r²SCAN-D4//ωB97X-D3(BJ) predicts that the gas-phase dissociative ionization e⁻ + Bi(vinyl)2 → Bi(vinyl) + C2H3⁺ + 2 e⁻ (remark: not checked against measurements) has a thermodynamic threshold energy at 0 K of 10.80 eV.